First-principles data

| Compound | System | Functional | Remark | Core-level Zr 3d binding-energy shift (relative to the same atom without the defect) [eV] |
|---|---|---|---|---|
| orthorhombic-phase (100) Hf0.5Zr0.5O2 on top of a-SiO2 | Zr atom (bonded to 6 O at 2.01 to 2.29 Å; 2.2 Å from the defect's centre; 3.7 Å into the orthorhombic Hf0.5Zr0.5O2 from the interface) at an O vacancy (charge +1; spin moment 1 μB; 3.0 Å into the orthorhombic Hf0.5Zr0.5O2 from the interface) in a stack | r²SCAN ΔSCF on HSE06 geometries | atoms' shifts narrowly missed their lab check; one small model of the interface; the alloy is an ordered stand-in; the mean of any spin-split line; includes a move of the unpaired electrons, which photoemission may not show | -0.68 |